Simulation summary

orthorhombic Ga$_6$Ag$_3$Mg (Cmc2$_1$) by r2SCAN meta-GGA => minimum Ga–Ga interatomic distance 2.58 angstrom, shortest Ag–Ga bond length 2.66 angstrom, shortest Mg–Ga bond length 2.83 angstrom
cubic Na$_3$PS$_3$ (P2$_1$3) by r2SCAN meta-GGA => shortest P–S bond length 2.13 angstrom, shortest Na–S bond length 2.81 angstrom
tetragonal MnAgO$_3$ (P4/mbm) by r2SCAN+U => shortest Mn–O bond length 1.81 angstrom, shortest Ag–O bond length 2.21 angstrom
Pd3PtCu3 (R-3) by r2SCAN meta-GGA => shortest Pt–Cu bond length 2.59 angstrom, shortest Pd–Cu bond length 2.60 angstrom
monoclinic ThPd$_2$Cs$_2$Te$_4$ (C2/m) by r2SCAN+rVV10 => shortest Pd–Te bond length 2.66 angstrom, shortest Th–Te bond length 3.13 angstrom, shortest Cs–Te bond length 3.74 angstrom
monoclinic MnTlICl$_2$ (P2$_1$/m) by r2SCAN+U+rVV10 => shortest Mn–Cl bond length 2.33 angstrom, shortest Mn–I bond length 2.73 angstrom, shortest Tl–Cl bond length 3.15 angstrom
monoclinic AcLaK$_2$S$_4$ (P2/m) by r2SCAN+rVV10 => shortest La–S bond length 2.92 angstrom, shortest Ac–S bond length 2.98 angstrom, shortest K–S bond length 3.22 angstrom
orthorhombic Sc$_5$CAs$_2$ (Pbam) by r2SCAN meta-GGA => shortest Sc–C bond length 2.22 angstrom, shortest Sc–As bond length 2.70 angstrom